Computed values

Formula; Space group; Case; Functional; Remark; Result
(0001) face of β-Si3N4 carrying 6.0 Si–H and 6.0 NH per nm²; -; etch step (*N)2(*NH)SiH + H2O(g) → (*N)(*NH)SiH(OH) + *NH (H2O breaking the Si-N back bond (to *N)), 1.50 nm² surface cell; transition-state theory on HSE06-D3(BJ)//r2SCAN+rVV10 with a ωB97M-V cluster correction; r2SCAN+rVV10 missed its lab check on barriers; "log10 of the elementary-step rate per free surface site in s⁻¹ from the gas at p = 1 Torr and T = 25 °C -17.7; log10 of the elementary-step rate per free surface site in s⁻¹ from the gas at p = 1 Torr and T = 250 °C -9.4; log10 of the elementary-step rate per free surface site in s⁻¹ from the gas at p = 1 Torr and T = 600 °C -4.8; log₁₀ of the surface reaction rate constant k (s⁻¹) from the adsorbed state at 25 °C -12.8; log₁₀ of the surface reaction rate constant k (s⁻¹) from the adsorbed state at 250 °C -2.3; log₁₀ of the surface reaction rate constant k (s⁻¹) from the adsorbed state at 600 °C 3.3"
layered hexagonal (held flat) Al0.75Sc0.25N with Zn on 8.33% of the cation sites and Ti on 8.33% of the cation sites; -; stress-free, one quasi-random Al28Sc12Ti4Zn4N48 cell; r2SCAN+rVV10; -; "volume/cation 21.76 Å³; c/a ratio 1.259"
H-terminated diamond(111) with a single H on every uppermost C atom; -; etch step (*C)3CH + NF2(g) → (*C)3C• + NHF2(g) (NF2• taking H), 0.88 nm² surface cell; r2SCAN+rVV10; -; "change in zero-point energy from the separated reactants to the transition state -0.12 eV; ZPE contribution to the overall reaction energy (reactants and products both separated) 0.02 eV"
rutile SnO2; P42/mnm, No. 136; Zn–N defect pair (Zn_Sn–N_O), charge state +3, C1 symmetry; r²SCAN; -; "interatomic distance d_N–O from the defect N, averaged over 2 adjacent O atoms 1.267 angstrom; net μ_spin 0 μB"
surface reaction Al(CH3)ClF_ads → Al(CH3)Cl_ads + F_ads on RuAl(110), Al/Ru termination; -; -; harmonic transition-state theory on r2SCAN+rVV10//rev-vdW-DF2; "the same calculation in rev-vdW-DF2 missed its lab check on barriers; no saddle was found on the path; the slab's lower magnetic state isn't used"; "log10 k_fwd (s⁻¹) at 200 °C 7.2; log10 k_fwd (s⁻¹) at 300 °C 8.4; log10 k_fwd (s⁻¹) at 400 °C 9.3; base-10 logarithm of the reactive sticking coefficient at 300 °C 0.0"
polar orthorhombic (Pca21) Hf0.25Zr0.75O2 with Ge on 3.12% of the cation sites; -; zero external stress, single Zr24Hf7GeO64 SQS cell, concerted ferroelectric switching by O migration across the cation layers via Pbcm; r²SCAN; not checked against measurements; "ferroelectric switching barrier 157.5 meV per formula unit; ΔE(reversed − initial), same dopant site occupancy -0.2 meV per formula unit; c-axis spontaneous polarization, half the polarization change on switching 73.1 μC cm⁻²"
ZrSiO4; I41/amd, No. 141; Ba-on-Si substitution (Ba_Si); r2SCAN with HSE06 band edges; a further charge may be stable; "highest thermodynamically stable charge state 3 e; minimum stable charge state -2 e"
dipolar dissociation (DD) channel e⁻ + WF4(NH2) → F⁻ + [WF3(NH2)]⁺ + e⁻ (gas phase); -; -; CCSD(T)//ωB97X-D3(BJ); not checked against measurements; thermochemical threshold Eth(0 K) 9.73 eV
3C-SiC; F-43m; interstitial Ni, charge +1, 1 unpaired electron, no free-carrier scattering, 1e20 defects/cm³; PBEsol (partly with r2SCAN force constants) + T-matrix and Boltzmann transport; "the same calculation in r2SCAN missed its lab check on dopants that give free carriers; the defect's scattering is probably a little low; leaves out scattering by the defect's spin or reorientation; may not be converged in the phonon mesh; sensitive to a small gap between the defect's levels"; "phonon thermal conductivity at 200 K 259 W/m·K; phonon thermal conductivity at 400 K 152 W/m·K; phonon thermal conductivity at 600 K 110 W/m·K"
the reaction Ti(CH3)2Cp2* → Ti(cyclo[CCHCHCHCH])(CH3)2(Cp)* + H* on Si-terminated C54-TiSi2(111) precovered with 3.9 N(CH3)2 per nm²; -; 1.82 nm² cell; optB88-vdW//rev-vdW-DF2; "the same calculation in rev-vdW-DF2 missed its lab check on clean surfaces' barriers; the surface itself rearranges; the layer rearranges into a higher form than its reference, and a lower one may exist; the search may have missed a lower arrangement of the layer; the barrier may be far too high, as the top wasn't joined to the reactant; no saddle, as the path falls straight to the products"; "Ea along the proposed path (from the adsorbed reactant) 2.33 eV; peak energy of the proposed reaction pathway with respect to the gaseous reactant 1.57 eV"
reaction CN* → C* + N* on Al-terminated D023-ZrAl3(110); -; -; r2SCAN+rVV10//rev-vdW-DF2; the same calculation in rev-vdW-DF2 missed its lab check; reaction barrier measured from the adsorbed reactant 1.32 eV
reaction PtF6(g) + 3 chd(g) → Pt(s) + 3 C6H6(g) + 6 HF(g); -; chd: 1,3-cyclohexadiene; rev-vdW-DF2; this method missed its lab check, putting depositions too far uphill; "electronic contribution to the reaction energy -9.14 eV; ΔrG at 200 °C, pi = 1 bar for every gas -12.48 eV; ΔrG at 300 °C, pi = 1 bar for every gas -13.13 eV; ΔrG at 400 °C, pi = 1 bar for every gas -13.78 eV"
pristine m-HfO2(001); -; ordered monolayer of the sulfonic acid C10H5F17O3S (R-SO3H → RSO3* + H*, R = 1H,1H,2H,2H-perfluorodecyl, H* on a surface anion), areal density 2.53 nm⁻², 2-molecule supercell; BEEF-vdW on rev-vdW-DF2 geometries; "not checked against measurements; the surface may rebuild to a lower form; includes a rearrangement of the surface"; SAM formation energy per molecule vs the unfunctionalized surface and gas-phase precursor (negative if exothermic) -3.28 eV
gas-phase ion-pair formation e⁻ + Ir(NMe2)2 → Ir(NMe2)⁻ + NMe2⁺ (rearranged) + e⁻; -; -; r2SCAN-D4//ωB97X-D3(BJ); not checked against measurements; thermochemical threshold Eth(0 K) 8.54 eV
O vacancy with 2 added H atoms near the amorphous HfO2/amorphous SiO2 interface; -; 5.5 Å into the a-HfO2 from interface 1; r²SCAN; "one site in one model; the passivant doesn't stay bonded at the defect; the same calculation in HSE06 missed its lab check"; (+4/+2) charge transition level above the VBM of amorphous HfO2 2.14 eV
N2H4 adsorbate on Rh(111) predosed with 1.3 hfac per square nanometre; -; 1.57 nm² cell, hfac: hexafluoroacetylacetonate; RPBE//rev-vdW-DF2; the same calculation in rev-vdW-DF2 missed its lab check on clean surfaces; ΔE_ads (negative for stable adsorption) -1.10 eV
a-InZnO (In:Zn = 1:2); -; "In atom (bonded to 5 O; to 6 O without the defect; 2.28 Å from the defect) at an O vacancy holding one H (charge -1; as H on metal; the missing O was bonded to 1 In and 3 Zn; nearest metals Zn at 1.9 Å, Zn at 2.1 Å, In at 2.3 Å, Zn at 2.4 Å and Zn at 2.8 Å)"; r²SCAN; "such values missed their lab check, which had only other elements; a learned potential made the glass; it may ionize in a larger cell; metals trap two of the electrons, and in HSE06 such forms are almost never as stable as charge +1"; "¹¹⁵In C_Q 316 MHz; quadrupolar asymmetry parameter ηQ 0.26"
a 6-atom Re cluster on Cu(111); -; lowest flat-lying form; r2SCAN+rVV10; -; "minimum intra-cluster Re-Re bond length 2.28 angstrom; distance to the nearest surface Cu atom 2.51 angstrom; Bader net charge on the supported cluster (positive = electron-deficient) 0.24 e; cluster net spin magnetic moment from Hirshfeld analysis 3.7 μB; cluster–support adhesion energy, E_adh (gas-phase cluster fixed in the adsorbed geometry as reference, positive for binding) 13.86 eV"
the gas-phase oxidative addition Ir(CH2CHCH2)(CO)2 + HI → IrH(CH2CHCH2)I(CO)2; -; -; ωB97M-V//ωB97X-D3(BJ); "this method missed its lab check on transition metals' reaction enthalpies; the path may end in a higher isomer of the product"; "ΔH_rxn at 298 K -119.4 kJ/mol; molar Gibbs energy change on reaction at 100 °C and a pressure of 1 bar -59.8 kJ/mol; molar Gibbs energy change on reaction at 200 °C and a pressure of 1 bar -43.6 kJ/mol; molar Gibbs energy change on reaction at 300 °C and a pressure of 1 bar -27.4 kJ/mol; molar Gibbs energy change on reaction at 400 °C and a pressure of 1 bar -11.2 kJ/mol"
Au/Ta(110) (single adatom, 3% biaxial tensile strain); -; -; transition-state theory on r2SCAN+rVV10; "not checked against measurements; the program warned about an electronic state"; "surface-diffusion hop rate per path, lowest-barrier direction, 25 °C 73000 s⁻¹; surface-diffusion hop rate per path, lowest-barrier direction, 100 °C 1.8e+06 s⁻¹; surface-diffusion hop rate per path, lowest-barrier direction, 250 °C 7.1e+07 s⁻¹; surface-diffusion hop rate per path, lowest-barrier direction, 400 °C 5.4e+08 s⁻¹"
Pd_4 cluster on the bare buckled-dimer Si(100) surface in its p(2×2) cell; -; putative global minimum, unreacted with the surface; GGA-PBEsol; "the same calculation in r2SCAN+rVV10 missed its lab check; an atom lies within the surface; includes the cost of raising sunken adatoms to the surface; the intact adatom is only metastable; rests on an intact structure that is metastable against reacting with the surface; the flat form isn't level"; binding energy per atom relative to isolated adatoms (positive = bound) 0.05 eV
a-GeO2; -; one triplet O2 molecule, at one cell's bottleneck, in a ring of 7 Ge and 7 O atoms, centred 2.33 Å from the nearest atom of the undisturbed glass, closest contact O to O 2.65 Å; r2SCAN on r2SCAN+rVV10 geometries; "not checked against measurements; a learned potential made the glass; the search can miss sites where the gas takes an electron or reacts"; "gas permeation barrier, taken as the maximum insertion energy along the easiest path through the glass with respect to the free gas 0.45 eV; migration energy Em (deepest site to the peak of the lowest-barrier path across the glass) 0.53 eV"
CH3O on Ru(0001) with 9.8 preadsorbed O atoms per nm²; -; surface cell area 1.02 nm²; rev-vdW-DF2; -; "shortest O–Ru bond length between adsorbate and surface 2.13 angstrom; internal C-H bond length of the adsorbate 1.10 angstrom; internal C-O bond length of the adsorbate 1.44 angstrom"
hydroxylated β-Ga2O3(010), with 5.8 terminal OH and 5.8 bridging OH per nm²; -; etch step HF(g) → F (on 1 Ga) + H (on 1 O) (HF splitting its H-F bond, starting over Ga and O), 1.37 nm² cell; r2SCAN+rVV10; -; "slab HOMO energy vs. vacuum before the reaction step -6.92 eV; LUMO level of the slab before the etch step (E_vac = 0) -3.52 eV; change in outward dipole moment per cell from the initial surface to the transition state -0.14 e Å"
hydroxylated (0001) surface of hexagonal La2O3 with 10.0 OH groups per nm²; -; reaction O-H* + AlMe3 → O-AlMe2* + CH4 (first ligand exchange), 1.20 nm² surface cell; HSE06-D3(BJ)//r2SCAN+rVV10; not checked against measurements; adsorption energy before reaction (negative if bound) -2.47 eV
the gas-phase reaction MoH2Cp2 + Si(OH)(CH3)(OSiH3)2 → MoH(OSi(CH3)(OSiH3)2)Cp2 + H2; -; "second reactant: a molecular model of a silanol beside a methyl; surface modeled: a low-k organosilicate"; transition-state theory with Eckart tunneling on ωB97M-V//ωB97X-D3(BJ); not checked against measurements; "log10 k_HPL at 100 °C (k in cm³/molecule/s) -39.4; log10 k_HPL at 200 °C (k in cm³/molecule/s) -34.6; log10 k_HPL at 300 °C (k in cm³/molecule/s) -31.4; log10 k_HPL at 400 °C (k in cm³/molecule/s) -29.1"
reaction IrO(MeCp)* → Ir(MeCp)* + O* on Ir(100); -; -; rev-vdW-DF2; -; "length of the breaking Ir-O bond in the transition state 2.26 angstrom; rigid-slab imaginary frequency at the first-order saddle point, given as a positive number 198 cm^-1; net atomic Bader charges summed over the adsorbate in the transition state -0.81 e; change in forward activation energy on including zero-point energy -0.05 eV"
*SiHI3 → *SiI3 + *H on Mo5Si3(110) (Si-terminated); -; -; harmonic transition-state theory on RPBE//rev-vdW-DF2; "it probably has a faster way to split; DFT didn't follow the whole path"; "log10 of the backward rate constant in site⁻¹ s⁻¹ at 300 °C and unit coverages 0.7; base-10 logarithm of the reactive sticking coefficient at 300 °C -11.5"
gaseous Ir(iPr-amd)(C2H4)⁺; -; doublet, cation of: (N,N'-diisopropylacetamidinato)(ethylene)iridium; ωB97X-D3(BJ); -; "Hirshfeld charge on Ir 0.36 e; Hirshfeld charge of the N,N'-diisopropylacetamidinate ligand 0.53 e; q_Hirshfeld(C2H4) 0.11 e; Hirshfeld spin density on Ir 0.67; Hirshfeld spin population on the N,N'-diisopropylacetamidinato ligand 0.33; ethylene ligand Hirshfeld spin population 0.00"
Ru on an Al site at the Al-terminated θ-CuAl2(001)/Ta-terminated WC-type TaN(0001) coincidence interface; -; A = 1.08 nm² per solute, coincidence lattice of 3:15 surface meshes, azimuthal rotation 15°, TaN strained by 0.1% and -3.7%; r²SCAN; "this method missed its lab check; an idealized interface, with no sites tried inside the TaN; the host has moments that may be an artifact; the conductor would break within itself first; the fracture surfaces are metastable"; "ΔW_sep per solute atom (Rice-Wang), solute on the CuAl2 fracture surface, negative for embrittlement -0.97 eV; change in work of separation per unit area, solute on the CuAl2 fracture surface -0.14 J/m²"
S-decorated Si dangling-bond defect (two Si-Si back bonds, one Si-O back bond) close to the Si(001)-HfO2 interface; -; 0.5 Å beneath the top (001) surface of Si in contact with HfO2, interface 1; TASK; "one site in one model; shallow levels aren't counted; a lower structure may be missing; the passivant also bonds to other atoms; the defect moves or rebonds away from this site"; "q(EF = E_VBM), Si 1 e; stable charge state with the Fermi level at the conduction band minimum of Si -1 e"
TaN; P-6m2, No. 187; interstitial Ar atom (Ar_i), Ar replaces N and the displaced N goes off-lattice (lowest-energy site), 6 Ta/4 N neighbours, vs. Ar gas; RPBE on rescaled r2SCAN geometries; "not checked against measurements; the small cell strains the interstitial, raising its energy; a lower, broken-up form of the interstitial isn't counted"; "energy of solution ΔE_sol (ZPE not included) 16.89 eV; energy of dissolution (r2SCAN ZPVE included) 16.96 eV"